Simulation summary

r2SCAN+rVV10 run on amorphous SiO2 with 4.1 OH per 100 Å² of surface, reaction O-H* + Ru(PhEt)(Et-chd) → O-Ru(PhEt)(Et-chd·H)* (Ru(PhEt)(Et-chd) = (1-ethyl-1,4-cyclohexadiene)(ethylbenzene)ruthenium) at a full inhibitor layer of butylphosphonic acid (bound by BuPO3H2 + OH* → PC4H10O3* + H2O; 3.4 per nm²), less one molecule per cell,, 1.45 nm² cell (remark: not checked against measurements; a spectator ligand has slipped on or left its metal; an unconfirmed saddle; one patch of a glass that a learned potential made; the slab has a lower form) finished: apparent barrier (transition state vs. separated reactants) = 0.82 eV, energy barrier with respect to the adsorbed state = 1.76 eV, increase in TS energy caused by the inhibitor, relative to the uninhibited surface, each at its best site = 1.62 eV